Calculated properties

According to r²SCAN+rVV10, a neutral gallium-on-selenium antisite defect (GaSe) (site 2 of 3) in In4Ga2Te3Se3 [P3m1] (36-atom cell) has a net spin magnetisation per cell of 1 Bohr magnetons and a highest spin moment of any atom of 0.180 Bohr magnetons. At the GGA-PBEsol level, silicon on the phosphorus site (SiP) in In4N2PAs [P-42m] (1 in 4) (remark: doubtful) shows a net spin magnetisation per cell of 0.244 Bohr magnetons and a highest spin moment of any atom of 0.031 Bohr magnetons. According to GAM, arsenic on the oxygen site (AsO) in Sr2AlNbO6 [Fm-3m] (1 in 24) has a net spin magnetisation per cell of 1.001 Bohr magnetons and a highest spin moment of any atom of 0.326 Bohr magnetons. According to DFT-LDA, gallium on the nitrogen site (GaN) in pyrite-type SiN2 (1 in 32) has a net spin magnetisation per cell of 2 Bohr magnetons and a highest spin moment of any atom of 0.673 Bohr magnetons. According to r²SCAN, strontium on the titanium site (SrTi) in LiNbO3-type MgTiO3 (1 in 8) has a net spin magnetisation per cell of 1.999 Bohr magnetons and a highest spin moment of any atom of 0.498 Bohr magnetons. At the HSE level, a neutral phosphorus monovacancy (VP) (next to 4 In) in In5AlP2As4 [P3m1] (48-atom cell) (remark: doubtful) shows a net spin magnetisation per cell of 0.500 Bohr magnetons and a highest spin moment of any atom of 0.056 Bohr magnetons. According to GGA-PBEsol, niobium on the copper site (NbCu) in spinel GeCu2O4 [I41/amd] (1 in 8) (remark: doubtful: it relaxed to a cell whose proportions differ from the given one's by over 8%) has a net spin magnetisation per cell of 0.355 Bohr magnetons and a highest spin moment of any atom of 0.555 Bohr magnetons. According to GGA-PBEsol, a neutral fluorine monovacancy (VF) (site 3 of 4) in BaBr2F8 [I-4] (44-atom cell) has a net spin magnetisation per cell of 1 Bohr magnetons and a highest spin moment of any atom of 0.306 Bohr magnetons. According to r²SCAN+D3(BJ), beryllium on the bismuth site (BeBi) (3-fold site) in laitakarite (Bi4Se3) (1 in 16) (remark: doubtful: the moment doesn't fit the electron count, so bands are partly filled on this k-mesh) has a net spin magnetisation per cell of 0.556 Bohr magnetons and a highest spin moment of any atom of 0.046 Bohr magnetons. At the r²SCAN+rVV10 level, tellurium on the nitrogen site (TeN) in 3R beta-CuCNS (1 in 13) shows a net spin magnetisation per cell of 1 Bohr magnetons and a highest spin moment of any atom of 0.384 Bohr magnetons. According to GGA-PBEsol, oxygen on the nitrogen site (ON) in H4MnAs3NS6 [R3] (1 in 4) has a net spin magnetisation per cell of 19 Bohr magnetons and a highest spin moment of any atom of 4.089 Bohr magnetons. At the AM05 level, hafnium on the calcium site (HfCa) in CaWO4 [C2/c] (1 in 4) (remark: doubtful: the moment doesn't fit the electron count, so bands are partly filled on this k-mesh) shows a net spin magnetisation per cell of 1.108 Bohr magnetons and a highest spin moment of any atom of 0.762 Bohr magnetons. At the r²SCAN level, neutral boron at an interstitial site (B_i) in CrPd4Au4 [I4/mmm] (27-atom cell) (remark: not the ground state; doubtful) shows a net spin magnetisation per cell of 12.09 Bohr magnetons. At the r²SCAN level, a neutral Fe interstitial in CaFeOSe [Pnma] (32-atom cell) shows a net spin magnetisation per cell of 2 Bohr magnetons and a highest spin moment of any atom of 3.281 Bohr magnetons. At the r²SCAN+D3(BJ) level, a neutral chlorine monovacancy (VCl) in KAcCl4 [P4/mmm] (24-atom cell) shows a net spin magnetisation per cell of 1 Bohr magnetons and a highest spin moment of any atom of 0.081 Bohr magnetons. According to GAM, iron on the manganese site (FeMn) in TiMnRhSn [F-43m] (1 in 8) (remark: doubtful: the moment doesn't fit the electron count, so bands are partly filled on this k-mesh) has a net spin magnetisation per cell of 24.89 Bohr magnetons and a highest spin moment of any atom of 3.637 Bohr magnetons. At the r²SCAN level, iron on the nickel site (FeNi) (4-fold site) in Ca2Ni3ZnSi4 [C222] (1 in 9) (remark: doubtful) shows a net spin magnetisation per cell of 2.258 Bohr magnetons. According to AM05, platinum on the copper site (PtCu) in Mg2CuGaS4 [I-42m] (1 in 5) has a net spin magnetisation per cell of 0.999 Bohr magnetons and a highest spin moment of any atom of 0.472 Bohr magnetons. At the MS-PBEl level, Hg3Zn5FeSe9 [P3] (far pair) shows a net spin magnetisation per cell of 8.001 Bohr magnetons and a highest spin moment of any atom of 3.423 Bohr magnetons. At the r²SCAN+rVV10 level, iron on the titanium site (FeTi) in TiSn3SSe7 [P3m1] (1 in 4) (remark: doubtful: the moment doesn't fit the electron count, so bands are partly filled on this k-mesh) shows a net spin magnetisation per cell of 4.117 Bohr magnetons and a highest spin moment of any atom of 3.540 Bohr magnetons. At the r²SCAN+D3(BJ)-ATM level, platinum on the indium site (PtIn) in CuAu-type CuInS2 (1 in 8) (remark: doubtful) shows a net spin magnetisation per cell of 1.074 Bohr magnetons and a highest spin moment of any atom of 0.427 Bohr magnetons. At the TM level, a neutral silver-on-indium antisite defect (AgIn) (site 2 of 2) in NaAgIn2Te4 [I-4] (32-atom cell) (remark: doubtful: the moment doesn't fit the electron count, so bands are partly filled on this k-mesh) shows a net spin magnetisation per cell of 0.887 Bohr magnetons and a highest spin moment of any atom of 0.071 Bohr magnetons. According to r²SCAN, Sb substituting for S (next to 2 Ba, 3 K and 1 Th) in K2BaThS4 [P2/m] (1 in 16) has a net spin magnetisation per cell of 1 Bohr magnetons. According to DFT-LDA, germanium on the oxygen site (GeO) in α-Li2O (1 in 16) has a net spin magnetisation per cell of 2 Bohr magnetons and a highest spin moment of any atom of 0.364 Bohr magnetons.